Computed values

Fe2CoNiB2 (Fmm2) | PET-OMat-S (machine-learned potential) | average volume per atom: 8.8 Å^3/atom